Simulation summary

r2SCAN run on TiV₅Cr₆ [Immm] finished: magnetisation = 0.40 T, spin polarisation at Fermi level = -73 %
r²SCAN + SOC run on Pb2P2S6 [P21/c] finished: r2SCAN gap with the coupling = 2.24 eV [measured: band gap = 2.57 eV]
r2SCAN run on Ti₃CoPd₂ [P4/mmm] finished: bulk modulus = 155 GPa
r²SCAN+rVV10 run on Ba₃VS₅ [Pnma] finished: energy of formation = -2.04 eV per atom